Simulation summary

r²SCAN predicts that orthorhombic Ti$_3$W$_2$VN$_6$ [Amm2, no. 38] has a theoretical density of 9.359 g/cc, a ⟨d$_{NN}$⟩ of 2.108 Å, a unit-cell parameter a of 5.355 Å, a lattice constant b of 2.871 Å, a c-axis length of 14.92 Å and an average nearest-neighbor distance at the 6-coordinate W site of 2.127 Å.
When ZrBr4 (Pa-3) is measured, the density is 3.98 g/cm³. r2SCAN+D3(BJ) gives ZrBr4 [P2/c] a theoretical density of 4.190 g/cc, a ⟨d$_{NN}$⟩ of 2.550 Å, a unit-cell parameter a of 6.706 Å, a lattice constant b of 7.810 Å, a c-axis length of 6.567 Å and a β (conventional cell) of 108.8 deg.